Computed values

An In atom (bonded to 5 O and 1 H; to 6 O without the defect; 2.03 Å from the defect) at interstitial H (charge -1; as H on metal; nearest metals In at 1.9 Å, In at 2.0 Å, Zn at 2.7 Å, In at 2.9 Å and In at 3.5 Å) in amorphous InZnO_x (In/Zn = 5/1) was studied in DFT-r2SCAN (remark: not checked against measurements; a learned potential made the glass; usually not the lowest form at this charge; includes a lasting rearrangement of the glass; without the cell's charged background, about 0.2 eV higher per unit of positive charge; with the core hole its sign may differ), where its initial-state In 1s binding-energy shift (relative to its element's mean in the defect-free film) equals -0.46 eV and its initial-state In 1s binding-energy shift (relative to the same atom without the defect) equals -0.10 eV. Within r2SCAN+rVV10 on rescaled rev-vdW-DF2 geometries, a subsurface H interstitial in TiSi(210) (Si/Ti termination) (axes b < c < a, the most weakly bound atom of an adsorbed layer of 10.3 H atoms/nm² (10 per cell), with the others left on the surface, most stable site up to 2.15 Å deep) (remark: the same calculation in rev-vdW-DF2 missed its lab check on pure metals) is found to have an energy relative to H on the surface of 0.00 eV. An In atom (bonded to 6 O; 3.76 Å from the defect) at an O vacancy with one H 2.6 Å away (charge -1; as H on metal; the missing O was bonded to 3 In and 1 Ga; the metals nearest to the vacant site are In at 1.7 Å, Ga at 2.2 Å, In at 2.2 Å, Ga at 2.5 Å and Ga at 3.5 Å) in amorphous In-Ga oxide (In:Ga = 2:1) was studied in DFT-r2SCAN (remark: such values missed their lab check, which had only other elements; a learned potential made the glass; metals trap two of the electrons, and in HSE06 such forms are almost never as stable as charge +1), where its quadrupole coupling C_Q of ¹¹⁵In equals 64 MHz and its field-gradient asymmetry η equals 0.71. an O vacancy near the interface of amorphous SiO2 on β-Ga2O3(-201) (2.9 Å into the β-Ga2O3 from interface 1, total charge +1, reaction: H in the O vacancy → the vacancy + H on a nearby anion) was studied in r2SCAN + transition-state theory with a kT/h prefactor (remark: one path at one site in one model; not checked against measurements), where its log10 of the zero-point-corrected forward rate per second (at 125 °C) equals -14.2, its log10 of the zero-point-corrected forward rate per second (at 400 °C) equals -2.9, its log10 of the zero-point-corrected reverse rate per second (at 125 °C) equals -2.9 and its log10 of the zero-point-corrected reverse rate per second (at 400 °C) equals 3.8. Within HSE06//r2SCAN+rVV10, the removal of one surface atom as AsO(g) on O-covered GaAs(110) at a coverage of 17.7 O atoms/nm², starting from the clean surface (1.35 nm² supercell) (remark: not checked against measurements; a rebuilt layer, which a real surface needn't reach; an upper bound) is found to have a removal energy (at the easiest site found, with any ligands taken from the surface) of 3.55 eV. Within HSE06 on r2SCAN geometries, an H atom (neighbours Ga at 1.56 Å (which has 4 O); nearest O at 2.56 and 2.59 Å) at an O vacancy holding one H (charge -1; as H on metal; the missing O was bonded to 1 In and 2 Ga; nearest metals Ga at 1.6 Å, In at 1.7 Å, Ga at 2.1 Å, Ga at 3.2 Å and Ga at 3.8 Å) in amorphous InGaO_x (In/Ga = 1/2) (remark: such values missed their lab check, which had only other elements; a learned potential made the glass; metals trap two of the electrons, and in HSE06 such forms are almost never as stable as charge +1) is found to have a quadrupole coupling C_Q of ²H of 0.077 MHz and a field-gradient asymmetry η of 0.05. Within ωB97X-D3(BJ), gaseous TiCl4(thf) (name: tetrachloro(tetrahydrofuran)titanium) is found to have a zero-point energy of 3.440 eV. An O atom (bonded to 1 Ga and 3 Zn at 1.88 to 2.05 Å) in amorphous In-Ga-Zn oxide (In:Ga:Zn = 3:2:1) (defect-free, quenched sample 8) was studied in LAK on r2SCAN geometries (remark: such values missed their lab check; a learned potential made the glass), where its quadrupole coupling C_Q of ¹⁷O equals -2.11 MHz. A surface O atom (bonded to 2 H and Hf; donating an H bond to Cl, donating an H bond to O; 0.1 Å below the adsorbate-free surface's top heavy atom) beside intact adsorbed SiCl2 on amorphous HfO2 with 6.7 OH per nm² (coverage 0.84 per nm²) was studied in PBEsol ΔSCF on r2SCAN+rVV10 geometries (remark: its lab check passed, but had no case like this; one small patch, and a learned potential made the glass; a bond of the surface opens), where its core-level O 1s binding energy (from the vacuum level of the adsorbate-free surface, calibrated to one measured line) equals 537.71 eV and its core-level O 1s binding-energy shift (relative to the substrate's own line) equals 3.19 eV. Atomic F_ads on the (111) face of Co (space group No. 225) (surface: vicinal (332) (unreconstructed), step: B (close-packed, triangular microfacet), terrace width: 11.3 Å, coverage: 1 F/7.3 Å of step, site: mid-terrace fcc hollow, coordination: 3 Co_terrace) was studied in r2SCAN+rVV10 on rescaled PBEsol geometries (remark: not checked against measurements), where its energy relative to its best terrace site equals 0.17 eV. An ordered monolayer of the carboxylic acid C13H26O2 (R-COOH → RCOO* + ½ H2, R = dodecyl) on pristine (110) facet of Nb (3.72 × 10¹⁴ molecules/cm², 2 per cell) was studied in rev-vdW-DF2 (remark: a carboxylate has bent over, and binds through its carbon too), where its number of gauche bonds in the tails equals 0 per cell, its mean number of bonds to the surface equals 8 per molecule, its mean bond length from the molecule's O to the surface's Nb equals 2.22 Å and its mean bond length from the molecule's C to the surface's Nb equals 2.50 Å. A C atom (in C4H10AlO3; bonded to 2 H, C and Al; one of 2 alike) of the adsorbed product of the step O-AlEt2* + O3 → O-AlEt(CH2CH2-OOOH)* (earlier: AlEt3 monomer binds at O-H and loses Et as C2H6) on α-cristobalite SiO2(101) with 4.9 single silanols per nm² (coverage 0.61 per nm²) was studied in HSE06 ΔSCF on r2SCAN+rVV10 geometries (remark: its lab check passed, but had no case like this; the product may have lower forms), where its core-level C 1s binding energy (from the vacuum level of the adsorbate-free surface, calibrated to one measured line) equals 289.19 eV. An O atom (bonded to 2 In and 2 Zn; 3.61 Å from the defect) at interstitial H (charge -1; as H on metal; nearest metals Zn at 1.6 Å, Zn at 1.7 Å, In at 3.3 Å, Zn at 3.5 Å and In at 3.6 Å) in amorphous In-Zn oxide (In:Zn = 1:1) was studied in DFT-r2SCAN (remark: not checked against measurements; a learned potential made the glass; usually not the lowest form at this charge; without the cell's charged background, about 0.2 eV higher per unit of positive charge; with the core hole its sign may differ), where its initial-state O 1s binding-energy shift (relative to its element's mean in the defect-free film) equals -0.27 eV and its initial-state O 1s binding-energy shift (relative to the same atom without the defect) equals -0.18 eV. An O vacancy (charge +1; the missing O was bonded to 2 In and 2 Zn; nearest metals Zn at 2.1 Å, In at 2.1 Å, Zn at 2.2 Å, In at 2.3 Å and Ga at 3.7 Å) in amorphous indium gallium zinc oxide with an atomic ratio of In:Ga:Zn = 5:1:6 was studied in DFT-r2SCAN (remark: not checked against measurements; a learned potential made the glass; the structure isn't a minimum in HSE06; it may ionize in a larger cell; this form is never the stable one in HSE06), where its standard deviation of the whole ESR pattern from In, Ga and H hyperfine splittings equals 249.4 mT, its standard deviation of the whole ESR pattern from In, Ga and H hyperfine splittings (without the nucleus that adds most) equals 40.4 mT and its participation ratio of the spin (as a share of a cell of about 160 atoms) equals 0.074. Within DFT-HSE06, Be substituting for Si adjacent to Mg substituting for Si in 4H-SiC (4H polytype, charge 0, spin 1, on the hexagonal site of Si and the hexagonal site of Si, about C1 symmetry, nucleus: C with 3 Si at 1.85 to 1.86 Å and 1 Mg at 2.16 Å, 3.39 Å from the atom with the most spin) (remark: may be spin-contaminated) is found to have an isotropic ¹³C hyperfine coupling a of 22.2 MHz, an axial ¹³C hyperfine coupling b (A∥ = a + 2b) of 17.3 MHz, a net spin on the atom (in its Voronoi cell) of 0.372 electrons, a net s spin on the atom (in its PAW sphere) of 0.013 electrons and a net p spin on the atom (in its PAW sphere) of 0.205 electrons. the surface reaction Ti(CH3)Cl3* + H* ⟶ Ti(CH3)Cl2* + HCl* on the N/Ti-terminated TiN(100) slab was studied in harmonic transition-state theory on optB88-vdW//rev-vdW-DF2 (remark: the same calculation in rev-vdW-DF2 missed its lab check on barriers; freeing the products takes more than this barrier; the path's real top is probably higher; only an estimate, as no saddle converged; a reactant or product has no intact minimum), where its log10 of the forward rate constant in s⁻¹ (200 °C, per site at unit coverages) equals -8.3, its log10 of the forward rate constant in s⁻¹ (300 °C, per site at unit coverages) equals -4.1 and its log10 of the forward rate constant in s⁻¹ (400 °C, per site at unit coverages) equals -1.2. Sc migration by the vacancy mechanism in NbB2 (space group P6/mmm) (on Nb's site, paired with a vacancy of Nb) was studied in optB86b-vdW on r2SCAN geometries (remark: the same calculation in r2SCAN missed its lab check), where its activation energy of diffusion at a fixed vacancy concentration equals 6.12 eV. Within HISS, a Si vacancy near the interface of SiO2 on the (1-100) face of 4H-SiC (0.2 Å into the 4H-SiC from interface 2, at a site bonded to 3 C + 1 O, Fermi level at the VBM of 4H-SiC, against Si) (remark: one site in one model; not checked against measurements) is found to have a formation energy (charge -2) of 13.63 eV, a formation energy (charge -3) of 17.24 eV and a formation energy (charge -4) of 21.46 eV. A S interstitial defect in tungsten silicide WSi2 (space group No. 139) (energetically preferred site, S with 6 Si and 2 W neighbors) was studied in DFT-r2SCAN, where its shortest S-Si distance equals 2.11 Å, its shortest S-W distance equals 2.19 Å and its distance of S from the nearest ideal Si site equals 1.67 Å. Within r2SCAN ΔSCF on r2SCAN+rVV10 geometries, a Ti atom (in ClTi; bonded to Cl, and to 4 W of the surface) of the adsorbed product of the step TiCl2* → TiCl* + Cl* (earlier: TiCl4 dissociates at its bond to Cl, then the fragment gives Cl to the face) on pristine tungsten (110) substrate (surface coverage 0.88 nm⁻²) (remark: its lab check passed, but had no case like this; its calibration, in a metal, may not carry over; the product may have lower forms; less sure for a transition metal in a compound) is found to have a core-level Ti 2p3/2 binding energy (from the Fermi level, calibrated to one measured line) of 453.88 eV. The reaction Ga-O + HCl → Ga-Cl + H-O of one molecule with one Ga-O bond in amorphous Ga2O3 (at one 1.79 Å bond picked for a low transition state and for a low product, with the attacked Ga bonded to 4 O, and the leaving O to 2 Ga at an angle of 103° to the bond, in the product) was studied in r2SCAN+rVV10 (remark: a learned potential made the glass; other bonds change too; the molecule falls apart with no barrier; the attacked bond doesn't fully break), where its Bader charge of the attacked Ga equals 1.95 e, its Bader charge of the leaving O equals -1.28 e, its Bader charge of the molecule's Cl equals -0.67 e and its Bader charge of the transferred H equals 0.64 e. Mo5Si3 growth on the Si-terminated Mo5Si3(110) surface by thermal ALD with sequential pulses of Mo(N(CH3)2)4 and then SiH3CH3 (doses: 10 Pa for 2 s then 100 Pa for 10 s, with 5 s purges) was studied in a mean-field microkinetic model on RPBE//rev-vdW-DF2 (worse than guessing on published processes) (remark: this model missed its lab check; growth from the precursor alone may be false; the model has no sink for the precursor's carbon, so any that stays limits growth; saturation is unsure, as dense layers rebuild the surface; no growth of Mo5Si3, with solid C favoured; that may be false, as this functional puts deposition too far uphill), where its net Mo growth per cycle (100 °C) equals 0.00 atoms/nm², its net Si growth per cycle (100 °C) equals 0.00 atoms/nm², its net Mo growth per cycle (200 °C) equals 0.00 atoms/nm², its net Si growth per cycle (200 °C) equals 0.0066 atoms/nm², its net Mo growth per cycle (300 °C) equals 0.00 atoms/nm² and its net Si growth per cycle (300 °C) equals 0.00 atoms/nm². rock salt AlN with Sr on 8.33% of the cation sites and Sn on 8.33% of the cation sites (stress-free, one quasi-random Al40Sr4Sn4N48 cell) was studied in DFT (LDA) (remark: the same calculation in r2SCAN+rVV10 missed its lab check), where its energy relative to the wurtzite phase equals 337.2 meV per formula unit. Zr on Ti's site in TiSi2 (space group Cmcm) was studied in RPBE on r2SCAN geometries (remark: not checked against measurements), where its solution energy (against bulk Zr and bulk Ti) equals -0.03 eV. The reaction Si-N + HBr → Si-Br + H-N of one molecule with one Si-N bond in a-Si4O5N2 (initial state with the molecule adjacent, representative 1.73 Å bond, attacked Si with 3 O + 1 N neighbours, leaving N with 3 Si neighbours at 111° and 117° to the bond) was studied in r2SCAN+rVV10 (remark: a learned potential made the glass), where its distance from the attacked Si to the leaving N equals 1.73 Å, its distance from the attacked Si to the molecule's Br equals 4.74 Å, its distance from the molecule's Br to the transferred H equals 1.44 Å and its distance from the leaving N to the transferred H equals 5.97 Å. Within HSE06 on r2SCAN geometries, a Zn atom (bonded to 4 O; 2.98 Å from the defect) at interstitial H (charge -1; as H on metal; nearest metals Zn at 1.7 Å, Ga at 1.8 Å, Ga at 2.7 Å, Zn at 2.8 Å and Zn at 3.0 Å) in amorphous GaZnO_x (Ga/Zn = 1/2) (remark: such values missed their lab check; a learned potential made the glass; usually not the lowest form at this charge; includes a lasting rearrangement of the glass) is found to have a quadrupole coupling C_Q of ⁶⁷Zn of 26.1 MHz. V_O near the orthorhombic HfO2(100)/amorphous SiO2 interface (offset 0.3 Å from interface no. 1 toward the interior of the orthorhombic HfO2) was studied in DFT-r2SCAN (remark: one site in one model; shallow levels aren't counted), where its stable charge with the Fermi level at the VBM of orthorhombic HfO2 equals 2 e and its stable charge with the Fermi level at the CBM of orthorhombic HfO2 equals -2 e. Co migration by the vacancy mechanism in ZrSi2 (space group Cmcm) (on Si's site, paired with a vacancy of Si, axes c < a < b, rich limits set by the pure elements or spontaneous vacancies, ignoring other compounds) was studied in PBEsol on r2SCAN geometries (remark: the same calculation in r2SCAN missed its lab check; diffusion in real samples may be far faster), where its activation energy of diffusion with equilibrium vacancies (Zr-rich) equals 1.32 eV and its activation energy of diffusion with equilibrium vacancies (Si-rich) equals 2.46 eV. Within DFT-HSE06, N on O's site with added H near the interface of amorphous Al2O3 on β-Ga2O3(-201) (5.9 Å into β-Ga2O3 from interface 1) (remark: one site in one model; its depth differs with its charge; not checked against measurements) is found to have a binding energy (positive if bound) relative to a free H atom (charge +1 before and after) of 4.43 eV, a binding energy (positive if bound) relative to a free H atom (charge 0 before and after) of 4.26 eV, a binding energy (positive if bound) relative to a free H atom (Fermi level at the VBM of β-Ga2O3) of 4.43 eV, a binding energy (positive if bound) relative to a free H atom (Fermi level at mid-gap of β-Ga2O3) of 3.84 eV and a binding energy (positive if bound) relative to a free H atom (Fermi level at the CBM of β-Ga2O3) of 1.74 eV. Within DFT-r2SCAN, a recoiling O atom in Si2N2O (sinoite structure, axes c < b < a, bonded to 2 Si, 200-atom cell at 0 K, kicked about 3° off the line of one of its bonds, towards that neighbour, 3° from pointing at a bonded neighbour, 84° from the c axis, on a line that passes 0.1 Å from the Si atom 1.6 Å ahead, one trajectory after a recoil of 51.4 eV) (remark: not checked against measurements) is found to have an energy stored in the relaxed damage of 21.15 eV. Within DFT-HSE06, Cr substituting for In in indium aluminum arsenide InAl3As4 (space group No. 215) (ordered phase of the alloy) (remark: this method missed its lab check) is found to have a highest stable charge of 1 e. Within r2SCAN-D4//ωB97X-D3(BJ), the reactant complex of the gas-phase abstraction Cu(P(CH3)3)(acac) + OH → Cu(P(CH2)(CH3)2)(acac) + H2O (doublet; acac: acetylacetonate) (remark: not checked against measurements) is found to have an enthalpy at 298 K relative to the separated reactants of -206.3 kJ/mol.